Relaxed structures from a DFT study of Ta on Si's site at the C core of the basal 90° Shockley partial in SiC (P63mc)

They can include metastable forms and reference structures, such as a clean host or a free molecule. Learned potentials proposed many of the starting structures, and made any amorphous part.

The defect in the dipole's cell (C448Si447Ta, charge -1), relaxed in r2SCAN:
896
Lattice="19.5527 -20.1928 -1.5565 17.7566 20.1928 1.5522 0 0 12.3107" pbc="T T T"
Si 8.967 -2.379 -0.17
C 8.89 -5.506 -0.059
C 17.576 -17.965 -0.018
Si 19.375 -17.344 -0.016
C 19.454 -15.449 -0.015
Si 15.941 -14.796 -0.014
Si 21.248 -14.83 -0.017
C 15.97 -12.905 -0.013
C 21.283 -12.921 -0.015
Si 14.207 -12.276 -0.012
Si 19.515 -12.29 -0.014
Si 24.853 -12.311 -0.02
C 14.205 -10.402 -0.012
C 19.521 -10.395 -0.012
C 24.866 -10.393 -0.015
Si 12.43 -9.792 -0.012
Si 17.744 -9.766 -0.011
Si 23.084 -9.755 -0.013
Si 28.432 -9.76 -0.016
C 12.413 -7.919 -0.016
C 17.721 -7.873 -0.009
C 23.076 -7.842 -0.009
C 28.442 -7.829 -0.009
Si 8.884 -7.353 -0.032
Si 14.172 -7.283 -0.01
Si 19.49 -7.241 -0.009
Si 24.858 -7.198 -0.009
Si 30.233 -7.205 -0.018
C 14.131 -5.406 -0.006
C 19.436 -5.35 -0.006
C 24.828 -5.284 -0.003
C 30.259 -5.287 -0.022
Si 10.644 -4.885 -0.014
Si 5.41 -4.798 -0.014
Si 15.875 -4.748 -0.004
Si 21.201 -4.706 -0.008
Si 32.08 -4.689 -0.014
Si 26.618 -4.617 0.03
C 10.65 -3.054 -0.002
C 5.485 -2.884 -0.008
C 15.776 -2.857 0.003
C 21.086 -2.81 -0.01
C 32.16 -2.784 -0.019
Si 3.731 -2.271 0
Si 13.99 -2.253 0.006
Si 19.266 -2.198 -0.004
Si 24.641 -2.115 0.012
Si 30.373 -2.107 -0.031
C 3.873 -0.431 0.029
C 13.788 -0.366 0.028
C 19.057 -0.312 -0.001
C 36.003 -0.306 -0.011
C 26.562 -2.683 0.091
Si 11.992 0.23 0.073
Ta 5.904 0.13 0.303
Si 27.168 0.538 0.37
Si 9.412 0.201 1.23
C 8.099 -3.045 1.39
Si 25.078 0.535 1.404
C 8.967 2.094 1.415
C 20.223 -17.98 1.53
Si 22.033 -17.353 1.519
C 22.119 -15.459 1.527
C 16.805 -15.432 1.524
Si 23.921 -14.851 1.514
Si 18.586 -14.809 1.522
C 13.325 -12.883 1.528
C 18.623 -12.911 1.525
C 23.952 -12.932 1.521
Si 16.858 -12.282 1.525
Si 22.18 -12.296 1.524
C 11.549 -10.412 1.528
C 16.86 -10.398 1.527
C 22.19 -10.391 1.526
C 27.54 -10.405 1.522
Si 9.773 -9.809 1.526
Si 15.085 -9.777 1.528
Si 20.409 -9.762 1.527
Si 25.76 -9.753 1.524
C 9.765 -7.945 1.514
C 15.063 -7.894 1.528
C 20.391 -7.86 1.53
C 25.762 -7.829 1.529
Si 11.531 -7.328 1.528
Si 16.825 -7.257 1.53
Si 22.167 -7.225 1.529
Si 27.548 -7.187 1.534
C 6.259 -5.453 1.519
C 11.512 -5.469 1.532
C 16.773 -5.371 1.534
C 22.118 -5.329 1.532
C 27.556 -5.266 1.546
Si 8.039 -4.887 1.469
Si 13.244 -4.788 1.533
Si 18.527 -4.726 1.533
Si 23.891 -4.675 1.534
Si 29.383 -4.655 1.531
C 2.872 -2.892 1.549
C 13.173 -2.898 1.544
C 18.413 -2.833 1.536
C 23.775 -2.78 1.536
C 29.452 -2.758 1.531
Si 11.402 -2.313 1.532
Si 16.611 -2.217 1.543
Si 21.938 -2.175 1.534
Si 33.115 -2.173 1.524
C 21.693 -0.292 1.531
C 33.355 -0.281 1.497
Si 3.151 0.317 1.548
Si 19.894 0.328 1.542
Si 35.159 0.336 1.52
Si 29.924 0.395 1.522
C 3.333 2.204 1.538
C 19.726 2.221 1.543
Si 5.191 2.722 1.512
Si 10.752 2.755 1.517
Si 16.154 2.821 1.547
Si 21.469 2.865 1.54
Si 31.857 2.893 1.541
C 5.247 4.689 1.538
C 10.692 4.661 1.531
C 16.069 4.712 1.543
C 21.396 4.749 1.545
C 31.92 4.78 1.541
Si 7.051 5.303 1.507
Si 12.47 5.314 1.54
Si 17.838 5.355 1.543
Si 28.426 5.457 1.548
C 7.078 7.234 1.527
C 12.446 7.227 1.541
C 17.799 7.25 1.543
C 23.118 7.282 1.548
C 28.425 7.322 1.543
Si 10.656 7.858 1.538
Si 16.013 7.869 1.543
Si 21.342 7.887 1.545
Si 26.651 7.915 1.549
C 10.659 9.776 1.542
C 16.006 9.763 1.543
C 21.329 9.765 1.543
C 26.643 9.776 1.54
Si 14.228 10.402 1.543
Si 19.558 10.396 1.543
Si 24.867 10.384 1.541
C 14.25 12.308 1.545
C 19.572 12.287 1.543
C 24.866 12.252 1.536
Si 16.039 12.929 1.545
Si 21.348 12.902 1.542
C 16.093 14.822 1.546
C 21.389 14.786 1.542
Si 17.89 15.448 1.546
Si 16.253 17.995 1.548
Si 6.407 -2.381 1.559
Si 27.66 -2.092 1.607
C 11.171 -0.423 1.595
C 1.323 -0.319 1.557
C 16.393 -0.331 1.56
Si 14.57 0.284 1.585
C 14.384 2.177 1.551
C 30.081 2.288 1.557
C 24.91 2.387 1.552
Si 26.662 2.991 1.602
C 26.664 4.847 1.574
Si 23.147 5.404 1.551
C 18 17.343 1.55
C 28.153 -0.239 1.737
C 6.951 -0.567 1.906
C 8.382 -0.573 2.572
Si 8.851 -2.388 2.941
C 8.885 -5.488 3.032
Si 24.682 -2.119 3.044
C 24.409 -0.236 3.001
C 30.816 -0.249 3.013
Si 22.554 0.36 3.05
Si 32.561 0.361 3.049
Si 7.938 2.732 2.98
C 7.959 4.649 3.026
C 17.569 -17.962 3.063
Si 19.364 -17.342 3.063
C 19.451 -15.446 3.063
Si 15.95 -14.783 3.064
Si 21.245 -14.821 3.06
C 15.976 -12.897 3.066
C 21.28 -12.916 3.063
Si 14.209 -12.278 3.068
Si 19.512 -12.288 3.064
Si 24.853 -12.31 3.056
C 14.207 -10.405 3.068
C 19.519 -10.394 3.066
C 24.867 -10.394 3.063
Si 12.433 -9.797 3.066
Si 17.742 -9.767 3.067
Si 23.084 -9.756 3.065
Si 28.432 -9.759 3.063
C 12.419 -7.929 3.063
C 17.719 -7.873 3.069
C 23.076 -7.843 3.068
C 28.441 -7.829 3.073
Si 8.885 -7.345 3.052
Si 14.174 -7.285 3.066
Si 19.489 -7.242 3.069
Si 24.858 -7.199 3.068
Si 30.234 -7.205 3.074
C 14.134 -5.408 3.068
C 19.434 -5.351 3.072
C 24.831 -5.287 3.069
C 30.261 -5.288 3.083
Si 5.408 -4.822 3.072
Si 10.629 -4.844 3.058
Si 15.875 -4.747 3.073
Si 21.199 -4.708 3.071
Si 32.086 -4.697 3.072
Si 26.621 -4.62 3.075
C 10.604 -2.958 3.069
C 5.496 -2.948 3.082
C 15.773 -2.854 3.081
C 21.08 -2.815 3.071
C 32.179 -2.802 3.076
C 26.57 -2.687 3.078
Si 3.786 -2.246 3.072
Si 13.982 -2.249 3.09
Si 19.263 -2.199 3.075
Si 30.411 -2.111 3.068
C 3.98 -0.354 3.092
C 13.704 -0.368 3.144
C 19.047 -0.315 3.074
C 35.989 -0.302 3.074
Si 0.493 0.324 3.09
Si 5.766 0.3 3.15
Si 17.247 0.311 3.087
C 11.667 2.119 3.089
C 6.087 2.168 3.087
C 17.072 2.204 3.083
C 22.354 2.247 3.082
C 32.707 2.255 3.074
C 27.525 2.377 3.148
Si 13.453 2.782 3.091
Si 18.825 2.843 3.08
Si 24.07 2.929 3.101
Si 34.484 2.871 3.073
Si 29.276 2.999 3.092
C 13.38 4.681 3.082
C 18.742 4.73 3.081
C 24.03 4.801 3.101
C 29.299 4.851 3.082
Si 9.757 5.282 3.063
Si 15.157 5.334 3.083
Si 20.501 5.374 3.083
Si 25.782 5.445 3.107
Si 31.07 5.435 3.08
C 9.76 7.212 3.075
C 15.123 7.238 3.082
C 20.463 7.262 3.083
C 25.769 7.311 3.092
Si 7.976 7.863 3.068
Si 13.333 7.86 3.082
Si 18.683 7.878 3.082
Si 23.994 7.904 3.086
Si 29.311 7.918 3.083
C 13.332 9.767 3.082
C 18.672 9.764 3.081
C 23.983 9.77 3.081
Si 11.552 10.42 3.081
Si 16.897 10.398 3.082
Si 22.211 10.391 3.081
C 11.568 12.345 3.084
C 16.917 12.295 3.083
C 22.217 12.27 3.08
Si 18.697 12.916 3.083
Si 23.99 12.87 3.075
Si 13.365 12.951 3.083
C 18.748 14.801 3.085
C 13.41 14.851 3.083
Si 20.531 15.42 3.089
Si 15.22 15.467 3.085
C 15.324 17.364 3.085
Si 18.902 17.983 3.095
Si 11.824 0.219 3.193
Si 27.874 0.564 3.442
Si 8.368 0.209 4.335
C 8.065 -3.015 4.514
Si 29.967 0.541 4.47
C 8.807 2.08 4.505
C 20.227 -17.976 4.6
Si 22.036 -17.355 4.599
C 22.116 -15.459 4.599
C 16.802 -15.433 4.603
Si 18.584 -14.809 4.603
Si 23.915 -14.84 4.59
C 13.322 -12.89 4.607
C 18.622 -12.911 4.604
C 23.951 -12.929 4.598
Si 16.857 -12.282 4.606
Si 22.177 -12.293 4.601
C 11.55 -10.412 4.605
C 16.859 -10.397 4.607
C 22.19 -10.39 4.604
C 27.539 -10.407 4.599
Si 9.774 -9.811 4.602
Si 15.085 -9.775 4.606
Si 20.409 -9.76 4.605
Si 25.76 -9.752 4.602
C 9.768 -7.95 4.59
C 15.062 -7.891 4.607
C 20.392 -7.858 4.607
C 25.76 -7.827 4.607
Si 11.531 -7.327 4.596
Si 16.824 -7.256 4.608
Si 22.17 -7.222 4.607
Si 27.543 -7.178 4.612
C 6.259 -5.467 4.601
C 11.513 -5.466 4.592
C 16.772 -5.371 4.612
C 22.125 -5.324 4.609
C 27.533 -5.242 4.625
Si 8.024 -4.873 4.567
Si 13.252 -4.8 4.61
Si 18.526 -4.726 4.612
Si 23.903 -4.668 4.607
Si 29.337 -4.604 4.608
C 2.89 -2.868 4.614
C 13.191 -2.921 4.621
C 18.412 -2.833 4.615
C 23.809 -2.765 4.599
C 29.334 -2.63 4.603
Si 11.424 -2.37 4.639
Si 6.383 -2.29 4.609
Si 16.613 -2.217 4.62
Si 21.95 -2.172 4.603
Si 33.124 -2.173 4.606
C 1.359 -0.316 4.631
C 16.408 -0.332 4.626
C 21.693 -0.292 4.58
C 33.353 -0.282 4.605
Si 3.184 0.304 4.649
Si 14.598 0.287 4.644
Si 19.892 0.328 4.603
Si 35.153 0.339 4.613
Si 25.118 0.387 4.6
C 3.367 2.196 4.62
C 14.401 2.18 4.625
C 19.721 2.22 4.617
C 24.957 2.285 4.633
C 30.139 2.391 4.62
Si 10.685 2.684 4.601
Si 5.209 2.801 4.623
Si 16.162 2.824 4.622
Si 21.462 2.865 4.618
Si 31.891 2.936 4.615
C 10.658 4.621 4.61
C 5.25 4.702 4.616
C 16.074 4.714 4.62
C 21.394 4.751 4.621
C 26.662 4.833 4.649
C 31.939 4.809 4.617
Si 7.06 5.293 4.585
Si 12.452 5.295 4.617
Si 17.841 5.356 4.62
Si 23.14 5.416 4.628
Si 28.426 5.447 4.631
C 7.08 7.226 4.604
C 12.437 7.216 4.618
C 17.8 7.251 4.621
C 23.115 7.29 4.625
C 28.426 7.315 4.624
Si 10.652 7.855 4.614
Si 16.014 7.87 4.62
Si 21.339 7.89 4.622
Si 26.652 7.914 4.627
C 10.658 9.775 4.618
C 16.007 9.764 4.62
C 21.327 9.766 4.62
C 26.644 9.773 4.618
Si 14.229 10.404 4.62
Si 19.556 10.396 4.621
Si 24.868 10.384 4.618
C 14.25 12.311 4.622
C 19.57 12.284 4.621
C 24.868 12.254 4.613
Si 16.039 12.93 4.622
Si 21.346 12.895 4.621
C 16.092 14.823 4.623
C 21.389 14.771 4.623
Si 17.888 15.45 4.625
C 17.995 17.346 4.631
Si 16.248 17.996 4.627
Si 27.379 -2.064 4.673
C 6.604 -0.396 4.681
Si 26.668 2.973 4.675
C 11.032 -0.541 4.847
C 26.892 -0.232 4.798
C 9.496 -0.557 5.552
Si 8.978 -2.386 5.989
C 17.576 -17.964 6.136
Si 19.372 -17.34 6.14
C 19.453 -15.447 6.141
Si 15.94 -14.796 6.142
Si 21.244 -14.826 6.14
C 15.969 -12.905 6.143
C 21.282 -12.919 6.141
Si 14.207 -12.276 6.144
Si 19.513 -12.289 6.142
Si 24.852 -12.307 6.135
C 14.205 -10.402 6.144
C 19.52 -10.394 6.144
C 24.866 -10.393 6.141
Si 12.43 -9.792 6.144
Si 17.743 -9.766 6.145
Si 23.084 -9.754 6.143
Si 28.432 -9.76 6.139
C 12.413 -7.92 6.142
C 17.721 -7.872 6.147
C 23.076 -7.842 6.146
C 28.441 -7.829 6.146
Si 8.884 -7.356 6.126
Si 14.172 -7.284 6.147
Si 19.49 -7.241 6.147
Si 24.858 -7.197 6.147
Si 30.233 -7.205 6.137
C 8.892 -5.509 6.102
C 19.436 -5.35 6.149
C 30.258 -5.287 6.133
Si 10.646 -4.89 6.144
Si 5.409 -4.81 6.135
Si 21.201 -4.706 6.147
Si 32.079 -4.689 6.142
C 5.491 -2.926 6.132
C 21.086 -2.81 6.145
C 32.158 -2.784 6.136
Si 30.372 -2.107 6.125
C 24.232 -0.261 6.104
C 36.005 -0.303 6.143
C 30.636 -0.216 6.077
Si 22.489 0.351 6.13
Si 32.491 0.372 6.121
C 11.695 2.121 6.144
Si 7.952 2.726 6.086
C 7.959 4.649 6.124
Si 9.758 5.284 6.144
Si 7.976 7.864 6.145
C 14.132 -5.407 6.152
C 24.828 -5.284 6.152
Si 15.876 -4.749 6.153
Si 26.618 -4.617 6.186
C 10.657 -3.06 6.157
C 15.777 -2.858 6.16
C 26.562 -2.683 6.246
Si 13.993 -2.254 6.165
Si 3.79 -2.234 6.156
Si 19.266 -2.198 6.152
Si 24.641 -2.115 6.167
C 13.79 -0.367 6.187
C 4.054 -0.343 6.209
C 19.057 -0.312 6.154
Si 11.996 0.228 6.234
Si 0.496 0.326 6.154
Si 17.243 0.311 6.168
C 6.099 2.147 6.176
C 17.07 2.203 6.164
C 22.345 2.246 6.152
C 32.694 2.257 6.153
C 27.513 2.354 6.227
Si 13.467 2.794 6.155
Si 18.826 2.841 6.16
Si 24.065 2.934 6.155
Si 29.267 2.947 6.175
Si 34.479 2.869 6.154
C 13.385 4.689 6.156
C 18.742 4.729 6.16
C 24.028 4.803 6.159
C 29.292 4.82 6.168
Si 15.161 5.338 6.157
Si 20.501 5.372 6.161
Si 25.782 5.442 6.181
Si 31.064 5.424 6.158
C 9.759 7.213 6.152
C 15.125 7.24 6.158
C 20.464 7.261 6.161
C 25.769 7.309 6.168
Si 13.334 7.859 6.156
Si 18.683 7.878 6.16
Si 23.994 7.902 6.164
Si 29.311 7.918 6.16
C 13.334 9.766 6.157
C 18.672 9.764 6.16
C 23.984 9.768 6.158
Si 11.554 10.415 6.158
Si 16.898 10.399 6.16
Si 22.211 10.389 6.159
C 11.574 12.333 6.162
C 16.918 12.297 6.161
C 22.218 12.266 6.158
Si 13.368 12.949 6.163
Si 18.699 12.918 6.16
Si 23.992 12.863 6.155
C 13.415 14.848 6.165
C 18.752 14.806 6.161
Si 20.538 15.43 6.161
Si 15.222 15.466 6.163
C 15.329 17.363 6.166
Si 18.912 17.982 6.167
Si 5.935 0.252 6.261
Si 27.168 0.537 6.526
Si 9.417 0.209 7.365
C 8.071 -3.032 7.528
Si 8.029 -4.878 7.62
Si 25.078 0.535 7.559
C 8.975 2.1 7.564
C 20.229 -17.98 7.68
C 22.12 -15.464 7.679
C 16.805 -15.432 7.68
Si 18.585 -14.809 7.679
Si 23.92 -14.847 7.676
C 13.325 -12.883 7.683
C 18.622 -12.911 7.68
C 23.953 -12.933 7.675
Si 16.858 -12.282 7.681
Si 22.179 -12.295 7.679
C 11.549 -10.412 7.684
C 16.86 -10.398 7.682
C 22.191 -10.391 7.681
C 27.54 -10.405 7.677
Si 9.773 -9.808 7.682
Si 15.085 -9.777 7.684
Si 20.409 -9.762 7.683
Si 25.76 -9.753 7.68
C 9.765 -7.944 7.673
C 15.064 -7.894 7.684
C 20.391 -7.86 7.685
C 25.762 -7.829 7.685
Si 11.53 -7.326 7.686
Si 16.825 -7.257 7.686
Si 22.167 -7.225 7.685
Si 27.548 -7.187 7.689
C 6.256 -5.458 7.673
C 11.51 -5.466 7.692
C 16.774 -5.371 7.69
C 22.118 -5.329 7.687
C 27.555 -5.266 7.701
Si 13.243 -4.787 7.69
Si 18.527 -4.726 7.689
Si 23.892 -4.675 7.689
Si 29.383 -4.655 7.687
C 2.884 -2.873 7.686
C 13.17 -2.897 7.703
C 18.414 -2.833 7.692
C 23.775 -2.78 7.691
C 29.452 -2.758 7.687
Si 6.373 -2.351 7.673
Si 11.398 -2.309 7.691
Si 16.612 -2.216 7.7
Si 21.939 -2.175 7.689
Si 33.114 -2.173 7.678
C 1.335 -0.317 7.692
C 16.395 -0.331 7.716
C 21.693 -0.292 7.686
C 33.353 -0.281 7.651
Si 3.144 0.306 7.703
Si 14.573 0.286 7.742
Si 19.894 0.328 7.697
Si 35.155 0.338 7.671
Si 29.923 0.395 7.678
C 3.351 2.197 7.694
C 14.387 2.178 7.706
C 19.726 2.221 7.698
C 30.08 2.289 7.712
C 24.91 2.387 7.707
Si 5.181 2.806 7.686
Si 10.756 2.76 7.671
Si 16.156 2.822 7.702
Si 21.469 2.865 7.696
Si 31.856 2.893 7.697
C 5.246 4.707 7.684
C 10.691 4.663 7.686
C 16.07 4.713 7.698
C 21.397 4.749 7.701
C 26.664 4.846 7.729
C 31.92 4.78 7.697
Si 7.056 5.311 7.662
Si 12.47 5.316 7.695
Si 17.839 5.355 7.698
Si 23.147 5.404 7.707
Si 28.426 5.457 7.703
C 7.077 7.235 7.681
C 12.445 7.228 7.696
C 17.799 7.25 7.698
C 23.119 7.282 7.703
C 28.426 7.321 7.699
Si 10.654 7.855 7.692
Si 16.013 7.87 7.698
Si 21.342 7.886 7.7
Si 26.651 7.914 7.705
C 10.658 9.775 7.696
C 16.007 9.764 7.698
C 21.329 9.763 7.698
C 26.644 9.775 7.696
Si 14.229 10.402 7.698
Si 19.558 10.395 7.698
Si 24.868 10.382 7.697
C 24.867 12.248 7.693
C 14.251 12.309 7.7
C 19.572 12.285 7.698
Si 16.039 12.93 7.7
Si 21.347 12.898 7.696
C 16.094 14.823 7.701
C 21.39 14.778 7.696
Si 17.89 15.45 7.701
C 18.001 17.345 7.703
Si 16.253 17.996 7.702
Si 27.659 -2.092 7.762
C 11.167 -0.42 7.76
Si 26.662 2.991 7.757
C 6.755 -0.518 7.871
C 28.153 -0.239 7.892
C 8.28 -0.524 8.615
Si 8.804 -2.35 9.068
Si 7.945 2.726 9.12
C 17.57 -17.964 9.216
Si 19.366 -17.345 9.218
C 19.452 -15.449 9.218
Si 15.95 -14.784 9.22
Si 21.246 -14.823 9.218
C 15.976 -12.898 9.221
C 21.282 -12.918 9.217
Si 14.209 -12.278 9.223
Si 19.513 -12.289 9.22
Si 24.855 -12.312 9.214
C 14.207 -10.405 9.223
C 19.52 -10.395 9.222
C 24.867 -10.396 9.218
Si 12.433 -9.796 9.222
Si 17.743 -9.767 9.223
Si 23.085 -9.757 9.221
Si 28.432 -9.759 9.219
C 12.419 -7.928 9.219
C 17.72 -7.874 9.225
C 23.076 -7.843 9.223
C 28.442 -7.828 9.228
Si 8.882 -7.338 9.206
Si 14.174 -7.284 9.222
Si 19.489 -7.242 9.225
Si 24.858 -7.199 9.223
Si 30.234 -7.205 9.23
C 8.877 -5.478 9.184
C 14.134 -5.407 9.224
C 19.435 -5.352 9.228
C 24.831 -5.287 9.225
C 30.261 -5.288 9.238
Si 5.406 -4.815 9.218
Si 10.617 -4.83 9.211
Si 15.875 -4.746 9.229
Si 21.199 -4.708 9.226
Si 32.086 -4.697 9.227
Si 26.621 -4.62 9.23
C 5.489 -2.939 9.22
C 10.573 -2.936 9.219
C 15.772 -2.853 9.237
C 21.08 -2.815 9.227
C 32.179 -2.802 9.231
C 26.57 -2.687 9.233
Si 3.777 -2.247 9.224
Si 13.98 -2.246 9.246
Si 19.264 -2.199 9.231
Si 24.682 -2.119 9.2
Si 30.411 -2.111 9.223
C 3.958 -0.35 9.241
C 19.048 -0.315 9.229
C 35.986 -0.302 9.219
C 24.409 -0.236 9.156
C 30.816 -0.249 9.168
Si 0.487 0.322 9.233
Si 5.753 0.26 9.24
Si 17.249 0.311 9.243
Si 22.554 0.36 9.205
Si 32.561 0.361 9.204
C 6.071 2.144 9.2
C 11.671 2.123 9.241
C 17.073 2.205 9.239
C 22.354 2.247 9.237
C 32.707 2.255 9.229
Si 2.491 2.83 9.242
Si 13.457 2.784 9.245
Si 18.826 2.844 9.235
Si 34.484 2.871 9.228
Si 29.276 2.999 9.247
C 7.957 4.648 9.179
C 13.381 4.683 9.236
C 18.742 4.73 9.237
C 29.299 4.851 9.238
Si 9.76 5.281 9.22
Si 15.158 5.335 9.238
Si 20.501 5.374 9.238
Si 31.07 5.435 9.236
C 9.76 7.212 9.23
C 15.124 7.239 9.237
C 20.464 7.262 9.238
C 25.769 7.31 9.247
Si 7.977 7.864 9.225
Si 13.333 7.861 9.236
Si 18.683 7.878 9.237
Si 23.994 7.903 9.242
Si 29.311 7.918 9.238
C 13.332 9.768 9.237
C 18.672 9.764 9.237
C 23.984 9.769 9.237
Si 11.553 10.421 9.235
Si 16.898 10.399 9.237
Si 22.211 10.389 9.236
C 11.568 12.345 9.239
C 16.918 12.296 9.238
C 22.217 12.267 9.234
Si 18.699 12.918 9.237
Si 23.99 12.869 9.23
Si 13.365 12.952 9.238
C 18.752 14.806 9.238
C 13.409 14.851 9.238
Si 20.537 15.428 9.235
Si 15.22 15.467 9.239
C 15.323 17.364 9.238
Si 18.907 17.981 9.241
C 13.705 -0.365 9.3
C 27.525 2.377 9.303
Si 24.07 2.929 9.257
C 24.03 4.801 9.257
Si 25.782 5.444 9.263
Si 11.824 0.224 9.351
Si 27.874 0.565 9.598
Si 8.329 0.232 10.444
Si 29.968 0.54 10.626
C 8.815 2.089 10.646
C 9.766 -7.946 10.743
Si 11.529 -7.322 10.749
C 11.508 -5.458 10.743
Si 8.018 -4.859 10.719
C 8.05 -2.996 10.663
Si 6.368 -2.276 10.746
C 6.566 -0.385 10.733
C 21.693 -0.293 10.736
Si 7.066 5.294 10.745
C 20.225 -17.983 10.752
Si 22.033 -17.356 10.762
C 22.12 -15.461 10.75
C 16.803 -15.435 10.758
Si 23.925 -14.857 10.756
Si 18.586 -14.812 10.759
C 13.322 -12.89 10.762
C 18.623 -12.913 10.759
C 23.954 -12.936 10.752
Si 16.858 -12.283 10.761
Si 22.181 -12.298 10.756
C 11.549 -10.412 10.76
C 16.86 -10.398 10.762
C 22.191 -10.393 10.759
C 27.539 -10.406 10.754
Si 9.774 -9.809 10.756
Si 15.085 -9.775 10.761
Si 20.41 -9.762 10.761
Si 25.76 -9.753 10.758
C 15.063 -7.891 10.762
C 20.393 -7.859 10.763
C 25.761 -7.827 10.763
Si 16.825 -7.257 10.764
Si 22.17 -7.223 10.763
Si 27.543 -7.178 10.768
C 6.254 -5.452 10.757
C 16.773 -5.371 10.767
C 22.125 -5.324 10.764
C 27.533 -5.242 10.78
Si 13.247 -4.797 10.763
Si 18.527 -4.726 10.767
Si 23.903 -4.668 10.762
Si 29.338 -4.604 10.763
C 2.874 -2.892 10.753
C 13.18 -2.917 10.773
C 18.413 -2.833 10.77
C 23.809 -2.765 10.754
C 29.335 -2.63 10.759
Si 11.41 -2.361 10.789
Si 16.613 -2.217 10.775
Si 21.95 -2.173 10.759
Si 33.125 -2.174 10.761
Si 27.379 -2.064 10.828
C 1.327 -0.322 10.769
C 16.409 -0.331 10.781
C 33.356 -0.282 10.759
Si 3.141 0.292 10.794
Si 14.599 0.288 10.799
Si 19.892 0.328 10.758
Si 35.156 0.337 10.768
Si 25.118 0.387 10.755
C 3.373 2.185 10.785
C 14.402 2.181 10.78
C 19.721 2.22 10.773
C 24.957 2.285 10.788
C 30.139 2.391 10.775
Si 10.686 2.686 10.751
Si 5.228 2.787 10.776
Si 16.163 2.825 10.777
Si 21.462 2.865 10.773
Si 31.891 2.936 10.771
Si 26.668 2.973 10.831
C 10.661 4.625 10.766
C 5.257 4.697 10.763
C 16.074 4.714 10.775
C 21.394 4.751 10.777
C 26.662 4.833 10.805
C 31.939 4.809 10.773
Si 12.454 5.297 10.771
Si 17.841 5.356 10.776
Si 23.14 5.416 10.783
Si 28.426 5.447 10.786
C 7.082 7.227 10.759
C 12.438 7.218 10.772
C 17.8 7.251 10.776
C 23.115 7.29 10.781
C 28.425 7.315 10.779
Si 10.654 7.859 10.769
Si 16.014 7.87 10.775
Si 21.339 7.89 10.778
Si 26.651 7.914 10.783
C 10.659 9.777 10.772
C 16.007 9.765 10.775
C 21.327 9.766 10.776
C 26.643 9.774 10.774
Si 14.229 10.404 10.775
Si 19.556 10.396 10.776
Si 24.868 10.386 10.775
C 14.25 12.311 10.777
C 19.57 12.284 10.776
C 24.866 12.257 10.771
Si 16.039 12.93 10.777
Si 21.346 12.896 10.773
C 16.092 14.823 10.777
C 21.388 14.772 10.771
Si 17.888 15.45 10.777
C 17.995 17.345 10.777
Si 16.247 17.995 10.778
C 11.019 -0.532 10.997
C 26.892 -0.232 10.954
C 9.466 -0.55 11.68
C 30.638 -0.216 12.233
Si 7.971 2.758 12.227
C 24.232 -0.261 12.259
Si 0.496 0.319 12.316
Si 17.242 0.311 12.323
Si 22.489 0.351 12.285
Si 32.494 0.372 12.277
C 11.692 2.122 12.298
C 6.166 2.228 12.306
C 17.07 2.204 12.319
C 22.345 2.246 12.308
C 32.696 2.256 12.308
Si 13.465 2.795 12.31
Si 18.825 2.841 12.315
Si 24.065 2.934 12.31
Si 29.267 2.947 12.33
Si 34.481 2.867 12.309
C 7.98 4.672 12.282
C 13.385 4.689 12.311
C 18.742 4.729 12.315
C 24.027 4.803 12.315
C 29.292 4.82 12.323
Si 9.765 5.295 12.302
Si 15.16 5.338 12.312
Si 20.501 5.372 12.317
Si 25.782 5.442 12.337
Si 31.064 5.424 12.314
C 9.766 7.221 12.307
C 15.125 7.24 12.313
C 20.463 7.261 12.317
C 25.769 7.309 12.324
Si 7.978 7.863 12.303
Si 13.334 7.859 12.311
Si 18.683 7.878 12.316
Si 23.994 7.903 12.319
Si 29.311 7.919 12.316
C 13.334 9.766 12.313
C 18.672 9.764 12.315
C 23.983 9.77 12.314
Si 11.555 10.416 12.313
Si 16.897 10.398 12.315
Si 22.211 10.391 12.314
C 11.574 12.334 12.317
C 16.916 12.295 12.316
C 22.217 12.27 12.313
Si 13.368 12.949 12.318
Si 18.697 12.916 12.315
Si 23.989 12.872 12.311
C 13.416 14.848 12.32
C 18.747 14.801 12.315
Si 20.531 15.419 12.308
Si 15.223 15.466 12.318
C 15.331 17.363 12.32
Si 18.902 17.977 12.318
C 27.513 2.354 12.382
